Calculated properties

Ca$_{2}$AgIn (space group Fm$\bar{3}$m), (110) surface plane, 5.3 Å thick film | DFT-PBEsol | average nearest-neighbor distance 3.001 Å | film thickness measured between the outermost atomic centers 2.918 Å | minimum interatomic distance 2.950 Å
Cu$_{7}$Zn (space group Fm$\bar{3}$m) | DFT-PBEsol | density of electronic states g(E) within roughly 0.4 eV on either side of the Fermi level 0.291 states/eV per atom
Ag$_{2}$CuAl$_{2}$ (space group R$\bar{3}$m) | DFT (r2SCAN) | cell volume per atom 15 Å3/atom
Ag$_{2}$CdSiS$_{2}$Se$_{2}$ (space group Fmm2) | PET-OMAD-S (machine-learned potential) | cell volume per atom 23 Å3/atom
Sb$_{2}$Se$_{2}$Te (space group R$\bar{3}$m), Fe substituting for Sb, 1 out of 14 | evGW0@r2SCAN | calculated maximum bandgap in the neighbourhood of the Fermi energy 0.739 eV | calculated E$_{LUMO}$ − E$_{HOMO}$ 0.739 eV
Co$_{2}$AuS$_{4}$ (space group I4$_{1}$/amd), neutral S vacancy, 28-atom supercell | optB88-vdW | density of electronic states g(E) within roughly 0.4 eV on either side of the Fermi level 0.480 states/eV per atom
Ir3PtAl4 (space group P4/mmm) | DFT (r2SCAN) | cell volume per atom 14 Å3/atom
Ag$_{2}$CuSiS$_{4}$ (space group I$\bar{4}$), neutral Ag vacancy (site 1 of 2), 32-atom supercell | DFT (LDA) (remark: doubtful: the average over energy may be far from the value at the Fermi level itself, and can even change the other way) | density of electronic states g(E) within roughly 0.4 eV on either side of the Fermi level 0.608 states/eV per atom
Pb$_{4}$MgTe$_{3}$Se$_{2}$ (space group I4mm) | r2SCANh | calculated E$_{g}$ 1.5 eV
Ir$_{2}$CuZn$_{5}$ (space group I4/mmm), Pd substituting for Ir, 1 out of 8 | DFT (LDA) (remark: doubtful: it includes the strain energy of another functional's geometry) | energy of substitution -0.5 eV
Ir$_{2}$CoPt (space group R3m), (11$\bar{2}$0) surface plane, 6.7 Å thick film | DFT (r2SCAN) (remark: doubtful) | γ$_{surf}$ 2.5 J/m²
Ag$_{4}$BC$_{23}$F$_{20}$ (space group Imm2) | r2SCAN+D3(BJ) | calculated maximum bandgap in the neighbourhood of the Fermi energy 2.231 eV | calculated E$_{LUMO}$ − E$_{HOMO}$ 0.575 eV